Calculated properties

ZB gallium arsenide, Mg-on-Ga substitution next to H at an interstitial site, charge -1, spin 1/2, about Cs symmetry, nucleus: As with 4 Ga at 2.44 to 2.46 Å, 5.73 Å from the atom with the most spin by r²SCAN on HSE06 geometries (remark: this charge is never the stable one; not fully relaxed) => ⁷⁵As nuclear quadrupole coupling constant -7.27 MHz, Voronoi atomic spin population ρ 0.062 electrons